{"compound": "polar orthorhombic (Pca21) HfO2 with Y on 12.5% of the cation sites and compensating vacancies on 3.12% of the O sites", "system": "(111) film at -2% biaxial strain, one quasi-random Hf28Y4O62 cell, single domain, axis 1 the long one and 3 along the polarization as counted from fluorite", "method": "r2SCAN+rVV10", "clamped-ion piezoelectric stress constant e33 [C/m2]": 0.49, "internal-strain contribution to the piezoelectric constant e33 [C/m2]": -1.56, "frozen-ion elastic constant C33 [GPa]": 456}